Compound & Space group & Method & Reflectance (450 nm) [%] & Reflectance (550 nm) [%] & Reflectance (633 nm) [%] & Reflectance (650 nm) [%] \\
\hline
As$_{16}$Te$_3$ & R$\bar{3}$m & r²SCAN+rVV10 & 65 & 61 & 60 & 60 \\